- SiH2(NEt2)2 adsorbed on dried amorphous SiO2, with strained, exposed Si and 1.4 free OH per nm², coverage 0.69 per nm², reacted: split into SiC4H12N (on O) and C4H10N (on Si), 1 Si-N bond opened: RPBE-D3//r2SCAN+rVV10 (remark: the same calculation in r2SCAN+rVV10 missed its lab check; one small patch, and a learned potential made the glass; the surface is metastable, as it has a lower form; other products may be lower) ΔE_ads, reactive, from the gas phase (exothermic < 0) -3.46 eV
- hexafluoroacetylacetone (enol) adsorbed on Si0.5Ge0.5(100)-(2×1), with one H on each dimer atom, coverage 0.82 per nm², reacted: C5H3O2F6 (with H from the surface, on Si): HSE06-D3//r2SCAN+rVV10 (remark: not checked against measurements; one random arrangement of the alloy; other products may be lower) ΔE_ads, reactive, from the gas phase (exothermic < 0) -1.77 eV
- HI adsorbed on hydroxylated m-HfO2(-111), 2.3 terminal + 2.3 bridging OH nm⁻², coverage 0.76 per nm², reacted: split into I (on Hf) and H (on O), 1 I-H bond opened: ωB97M-V//r2SCAN+rVV10 (remark: not checked against measurements; other products may be lower) ΔE_ads, reactive, from the gas phase (exothermic < 0) -1.68 eV
- ZrCl4(ads) on bare β-phase Ga2O3(010), coverage 0.73 per nm², reacted: split into ZrCl3 (on Ga and O) and Cl (on Ga), 1 Zr-Cl bond opened: ωB97M-V//r2SCAN+rVV10 (remark: not checked against measurements; the surface is metastable, as it has a lower form; other products may be lower) ΔE_ads, reactive, from the gas phase (exothermic < 0) -4.60 eV
- CF3 on Si(100)-(2×1) with each dimer atom capped by a single H, coverage 0.85 per nm², reacted: split into CF2 (on Si) and F (on Si), 1 C-F bond opened: HSE06-D3//r2SCAN+rVV10 (remark: not checked against measurements; other products may be lower) ΔE_ads, reactive, from the gas phase (exothermic < 0) -1.51 eV
- 3-hexyne adsorbed on amorphous Si3N4 with 4.3 NH2 and 4.3 NH per nm², coverage 0.86 per nm², reacted: 1 of its C on 1 N, 1 of its C on 1 Si, inserted into a surface bond, and in the surface 1 Si-N bond opened: ωB97M-V//r2SCAN+rVV10 (remark: not checked against measurements; one small patch, and a learned potential made the glass; the surface is metastable, as it has a lower form; other products may be lower) ΔE_ads, reactive, from the gas phase (exothermic < 0) -1.58 eV
- Ti(NMe2)4 adsorbed on bare amorphous InGaZnO4, coverage 0.86 per nm², reacted: split into TiC6H18N3 (on O and Zn) and C2H6N (on Ga), 1 Ti-N bond opened: RPBE-D3//r2SCAN+rVV10 (remark: not checked against measurements; one small patch, and a learned potential made the glass; other products may be lower) ΔE_ads, reactive, from the gas phase (exothermic < 0) -3.33 eV
- Hf(OEt)4 adsorbed on TiN(111), with a full layer of O in the places of the next N, and H on one O in three, coverage 0.62 per nm², reacted: HfC8H22O4 (with H2 from the surface, on O): r2SCAN+rVV10 (remark: not checked against measurements; an idealized termination; counts from the monomer, though the vapour can be largely dimers; other products may be lower) ΔE_ads, reactive, from the gas phase (exothermic < 0) -2.76 eV
- Hf(NMe2)4 adsorbed on chlorinated rutile TiO2(110), with 2.6 terminal Cl and 2.6 bridging Cl per nm², coverage 0.87 per nm², reacted: its Hf on 2 Cl and 1 O, rearranged, and in the adsorbate 1 Hf-N bond opened and 1 N-N bond formed: HSE06-D3//r2SCAN+rVV10 (remark: not checked against measurements; electrons probably enter the slab's conduction band, so it's sensitive to the cell and method; depends on the slab's thickness; other products may be lower) ΔE_ads, reactive, from the gas phase (exothermic < 0) -1.87 eV
- atomic N adsorbed on 4H-SiC(0001), with one H on each top Si atom, coverage 1.02 per nm², reacted: NH (with H from the surface, on Si): r2SCAN+rVV10 (remark: not checked against measurements; other products may be lower) ΔE_ads, reactive, from the gas phase (exothermic < 0) -3.68 eV
- atomic fluorine on the ruthenium (0001) surface with all fcc hollow sites occupied by hydrogen, coverage 0.99 per nm², reacted: HF (with H from the surface, unbound): vdW-DF2 (remark: not checked against measurements; other products may be lower) ΔE_ads, reactive, from the gas phase (exothermic < 0) -3.42 eV
- GaMe3 adsorbed on bare α-Al2O3(0001), coverage 0.73 per nm², reacted: split into GaCH3 (on O) and 2 × CH3 (on Al), 2 Ga-C bonds opened: r2SCAN+rVV10 (remark: not checked against measurements; other products may be lower) ΔE_ads, reactive, from the gas phase (exothermic < 0) -3.02 eV
- GaMe3 adsorbed on Ge(100)-(2×1), with one H on each dimer atom, coverage 0.78 per nm², reacted: split into GaC2H6 (on Ge) and CH3 (on Ge), 1 Ga-C bond opened: HSE06-D3//r2SCAN+rVV10 (remark: not checked against measurements; other products may be lower) ΔE_ads, reactive, from the gas phase (exothermic < 0) -0.69 eV
- HCl on the rutile SnO2(110) facet, hydroxylated with 4.7 terminal and 4.7 bridging OH per nm², coverage 0.78 per nm², reacted: split into Cl (unbound) and H (on O), 1 Cl-H bond opened: RPBE-D3//r2SCAN+rVV10 (remark: not checked against measurements; depends on the slab's thickness; other products may be lower) ΔE_ads, reactive, from the gas phase (exothermic < 0) -0.58 eV